Computed values

The (100) face of Co3Ga2Ge2 in Immm, No. 71 (9.7 Å thick film) was studied in SG4, where its work function equals 4.63 eV. Within r2SCAN+D4, Cd_In in InGaAlN3 in Cc, No. 9 (1 of 6 replaced) is found to have a calculated widest gap near the Fermi level of 2.011 eV and a calculated gap between filled and empty levels of 0.000 eV. Neutral V_I (site 3 of 4) in molybdenum(III) iodide in Pmmn, No. 59 (supercell of 32 atoms, under molybdenum-rich conditions) was studied in rVV10, where its formation energy equals 1.98 eV. Within r2SCAN+SOC, neutral V_N (site 2 of 3) in In4N3P in P3m1, No. 156 (cell size N_atoms = 32) is found to have a density of states within about 0.4 eV of the Fermi level of 0.130 states/eV per atom. Within LDA, the (11-20) face of InAlBP3 in P3m1, No. 156 (3.7 Å thick film) is found to have an ionization energy of 5.75 eV. Within PBEsol+DMFT, the (110) face of Mn2FePtNi2 in P4mm, No. 99 (3.8 Å thick film) is found to have a calculated band gap of 0.00 eV. Ti8MoRh23 in P4/mmm, No. 123 was studied in HSE06, where its density of states within about 0.4 eV of the Fermi level equals 0.548 states/eV per atom. Li2Ga22Ge3 in P1 (close pair) was studied in PBEsol (remark: doubtful), where its density of states within about 0.4 eV of the Fermi level equals 0.338 states/eV per atom.